Computed values

Within r2SCAN meta-GGA, LaTiVO6 (space group P3) is found to have a size of the Ti NMR quadrupolar coupling CQ of 14.6 MHz, a highest Ti NQR frequency of 3.12 MHz, a V-site Vzz of 1.76 ×10²¹ V/m², an electric field gradient asymmetry η at the vanadium nucleus of 0.00, a size of the V NMR quadrupolar coupling CQ of 2.21 MHz and a highest V NQR frequency of 0.474 MHz. AuGa2Zr2 (space group #127) was studied in r2SCAN meta-GGA, where its size of the Ga NMR quadrupolar coupling CQ equals 25.6 MHz and its highest Ga NQR frequency equals 12.8 MHz. TiMoCo6 (space group Pmm2) was studied in r2SCAN meta-GGA, where its size of the Mo NMR quadrupolar coupling CQ equals 0.689 MHz and its highest Mo NQR frequency equals 0.199 MHz. Within r²SCAN+U, Rb2KPuF6 (space group C2/m) is found to have a size of the K NMR quadrupolar coupling CQ of 1.51 MHz and a highest K NQR frequency of 0.768 MHz. Within r2SCAN meta-GGA, LaO4Sc2 (space group #63) is found to have a size of the Sc NMR quadrupolar coupling CQ of 13.3 MHz and a highest Sc NQR frequency of 2.77 MHz. GaSe8Ta2V2 (space group #44) was studied in r2SCAN meta-GGA, where its size of the Ta NMR quadrupolar coupling CQ equals 433 MHz, its highest Ta NQR frequency equals 87.1 MHz, its V-site Vzz equals 2.24 ×10²¹ V/m², its electric field gradient asymmetry η at the vanadium nucleus equals 0.22, its size of the V NMR quadrupolar coupling CQ equals 2.82 MHz and its highest V NQR frequency equals 0.601 MHz. AlCMn3 (space group #221) was studied in r2SCAN meta-GGA, where its size of the Al NMR quadrupolar coupling CQ equals 1.29 MHz, its highest Al NQR frequency equals 0.388 MHz, its C-site Vzz equals -0.47 ×10²¹ V/m² and its electric field gradient asymmetry η at the carbon nucleus equals 0.00. Within r²SCAN+U+rVV10, Cl8Ge2KV (space group #2) is found to have a size of the Ge NMR quadrupolar coupling CQ of 82.0 MHz, a highest Ge NQR frequency of 13.6 MHz, a V-site Vzz of -7.71 ×10²¹ V/m², an electric field gradient asymmetry η at the vanadium nucleus of 0.19, a size of the V NMR quadrupolar coupling CQ of 9.69 MHz and a highest V NQR frequency of 2.07 MHz. Within r2SCAN meta-GGA, orthorhombic MgGeN2 (space group Pna21) is found to have a size of the Ge NMR quadrupolar coupling CQ of 3.00 MHz and a highest Ge NQR frequency of 0.488 MHz. CoMn2Te4 (space group #12) was studied in r2SCAN meta-GGA, where its size of the Mn NMR quadrupolar coupling CQ equals 4.35 MHz and its highest Mn NQR frequency equals 1.27 MHz. Within r²SCAN+U, CrLi2Mn3O8 (space group #12) is found to have a size of the Cr NMR quadrupolar coupling CQ of 6.29 MHz and a highest Cr NQR frequency of 3.56 MHz. Within r2SCAN meta-GGA, CoGaNi2 (space group #12) is found to have a size of the Ga NMR quadrupolar coupling CQ of 5.48 MHz and a highest Ga NQR frequency of 2.74 MHz. Within r²SCAN+U, Cs2BaU2O7 (space group I4/mmm) is found to have a size of the Ba NMR quadrupolar coupling CQ of 9.72 MHz and a highest Ba NQR frequency of 4.86 MHz. Within r2SCAN meta-GGA, CoLaS3 (space group #62) is found to have a size of the Co NMR quadrupolar coupling CQ of 27.7 MHz and a highest Co NQR frequency of 5.59 MHz. Ba2GaSr (space group #123) was studied in r2SCAN meta-GGA, where its size of the Sr NMR quadrupolar coupling CQ equals 12.6 MHz, its highest Sr NQR frequency equals 2.11 MHz, its Ga-site Vzz equals -1.44 ×10²¹ V/m², its electric field gradient asymmetry η at the gallium nucleus equals 0.00, its size of the Ga NMR quadrupolar coupling CQ equals 5.96 MHz and its highest Ga NQR frequency equals 2.98 MHz. Within r2SCAN meta-GGA, GaIn4Mg4 (space group #139) is found to have a size of the In NMR quadrupolar coupling CQ of 48.8 MHz, a highest In NQR frequency of 7.97 MHz, a Ga-site Vzz of 3.89 ×10²¹ V/m², an electric field gradient asymmetry η at the gallium nucleus of 0.00, a size of the Ga NMR quadrupolar coupling CQ of 16.1 MHz and a highest Ga NQR frequency of 8.05 MHz. Within r2SCAN meta-GGA, Al4Cr (space group #87) is found to have a size of the Al NMR quadrupolar coupling CQ of 4.41 MHz and a highest Al NQR frequency of 1.21 MHz. B2Cu2N3Y3 (space group #139) was studied in r2SCAN meta-GGA, where its size of the B NMR quadrupolar coupling CQ equals 1.63 MHz and its highest B NQR frequency equals 0.814 MHz. Ag6Al2Mg (space group #15) was studied in r2SCAN meta-GGA, where its size of the Al NMR quadrupolar coupling CQ equals 1.64 MHz and its highest Al NQR frequency equals 0.473 MHz. Within r2SCAN meta-GGA, Zr4NiRu (space group I422) is found to have a size of the Ni NMR quadrupolar coupling CQ of 5.04 MHz, a highest Ni NQR frequency of 2.52 MHz, a Ru-site Vzz of -8.92 ×10²¹ V/m², an electric field gradient asymmetry η at the ruthenium nucleus of 0.00, a size of the Ru NMR quadrupolar coupling CQ of 99.2 MHz and a highest Ru NQR frequency of 29.8 MHz. Within r²SCAN+U, CrGaMn2O6 (space group #1) is found to have a size of the Cr NMR quadrupolar coupling CQ of 3.77 MHz and a highest Cr NQR frequency of 2.16 MHz. Within r²SCAN+rVV10, HI2Sr (space group #12) is found to have a size of the H NMR quadrupolar coupling CQ of 0.212 MHz and a highest H NQR frequency of 0.162 MHz. Within r2SCAN meta-GGA, Al2CaLa2 (space group #65) is found to have a size of the La NMR quadrupolar coupling CQ of 32.7 MHz, a highest La NQR frequency of 7.00 MHz, an Al-site Vzz of -0.17 ×10²¹ V/m², an electric field gradient asymmetry η at the aluminum nucleus of 0.50, a size of the Al NMR quadrupolar coupling CQ of 0.603 MHz and a highest Al NQR frequency of 0.173 MHz. Within r2SCAN meta-GGA, DyGeTi (space group #129) is found to have a size of the Ge NMR quadrupolar coupling CQ of 6.78 MHz and a highest Ge NQR frequency of 1.13 MHz.